Computed values

O⁺ fragment ion production via e⁻ + WO3 → WO2 + O⁺ + 2e⁻ in the gas phase; r2SCAN-D4//ωB97X-D3(BJ) (remark: not checked against measurements); minimum energy thermochemically required for the reaction at 0 K 20.05 eV
the gas-phase ion-pair formation e⁻ + MoCpF2 → MoCpF⁺ + F⁻ + e⁻; r2SCAN-D4//ωB97X-D3(BJ) (remark: not checked against measurements; a ground state's spin is unsure); minimum energy thermochemically required for the reaction at 0 K 8.22 eV
gas-phase dissociative ionization e⁻ + HMe-amd → CH3NC(CH3)NH⁺ (rearranged) + CH3 + 2 e⁻, parent molecule: N,N'-dimethylacetamidine; CCSD(T)//ωB97X-D3(BJ); minimum energy thermochemically required for the reaction at 0 K 9.67 eV
gas-phase ion-pair formation e⁻ + Nb(O)Me2 → NbMe2⁺ + O⁻ + e⁻; B2GP-PLYP-D3(BJ)//ωB97X-D3(BJ) (remark: not checked against measurements); minimum energy thermochemically required for the reaction at 0 K 13.18 eV
the gas-phase dissociative ionization e⁻ + InMe2(Me-amd) → InMe(Me-amd)⁺ + CH3 + 2 e⁻, Me-amd: N,N'-dimethylacetamidinato; ωB97M-V//ωB97X-D3(BJ) (remark: not checked against measurements); minimum energy thermochemically required for the reaction at 0 K 8.20 eV
the gas-phase dissociative electron attachment e⁻ + WHF3 → WF3 + H⁻; ωB97M-V//ωB97X-D3(BJ) (remark: not checked against measurements; a ground state's spin is unsure); minimum energy thermochemically required for the reaction at 0 K 2.14 eV
gas-phase dissociative electron attachment e⁻ + GeCl2(NEt2) → GeCl(NEt2) + Cl⁻; r2SCAN-D4//ωB97X-D3(BJ) (remark: not checked against measurements); minimum energy thermochemically required for the reaction at 0 K -1.36 eV
gas-phase dissociative electron attachment e⁻ + HfPh(OMe)3 → HfPh(OMe)2⁻ + OCH3; r2SCAN-D4//ωB97X-D3(BJ) (remark: not checked against measurements); minimum energy thermochemically required for the reaction at 0 K 4.82 eV
gas-phase dissociative ionization e⁻ + SnMe2(NH2) → SnMe2 + NH2⁺ + 2 e⁻; ωB97M-V//ωB97X-D3(BJ) (remark: not checked against measurements); minimum energy thermochemically required for the reaction at 0 K 13.21 eV
gas-phase dissociative electron attachment e⁻ + Pt(MeCp)Me3 → PtMe3 + MeCp⁻; ωB97M-V//ωB97X-D3(BJ) (remark: not checked against measurements); minimum energy thermochemically required for the reaction at 0 K 1.66 eV
the gas-phase ion-pair formation e⁻ + C6H5I → C6H4I⁺ (SMILES Ic1[c]cccc1) + H⁻ + e⁻, parent molecule: iodobenzene; CCSD(T)//ωB97X-D3(BJ) (remark: not checked against measurements); minimum energy thermochemically required for the reaction at 0 K 12.42 eV
the gas-phase dissociative electron attachment e⁻ + Fe(dmbd)(CO)2 → Fe(dmbd)(CO)⁻ + CO, dmbd: 2,3-dimethylbutadiene; PBE0-D3(BJ)//ωB97X-D3(BJ) (remark: not checked against measurements; a ground state's spin is unsure); minimum energy thermochemically required for the reaction at 0 K 0.38 eV
Fe(OH) + O⁻ channel of DEA to gaseous FeO(OH); B2GP-PLYP-D3(BJ)//ωB97X-D3(BJ) (remark: not checked against measurements; a ground state's spin is unsure); minimum energy thermochemically required for the reaction at 0 K 3.08 eV
SbFBr + F⁻ channel of DEA to gaseous SbF2Br; ωB97M-V//ωB97X-D3(BJ) (remark: not checked against measurements); minimum energy thermochemically required for the reaction at 0 K 1.38 eV
formation of the WCl3(OH)⁺/Cl⁻ ion pair in electron collisions with free WCl4(OH) molecules; PBE0-D3(BJ)//ωB97X-D3(BJ) (remark: not checked against measurements); minimum energy thermochemically required for the reaction at 0 K 7.31 eV
gas-phase dissociative ionization e⁻ + IrCp(OH2) → Ir(OH2)⁺ + Cp + 2 e⁻; B2GP-PLYP-D3(BJ)//ωB97X-D3(BJ) (remark: not checked against measurements; includes a large, rough spin-orbit shift; a ground state's spin is unsure); minimum energy thermochemically required for the reaction at 0 K 10.93 eV